compound  space group  system  theory  energy of substitution [eV]
Ge3MoSi3W2  Fmm2, #42  aluminum-on-silicon substitution (next to 1 Ge, 4 Mo, 4 Si and 1 W), 1 of 12 replaced  PET-MAD-S 1.6 (machine-learned potential)  0.00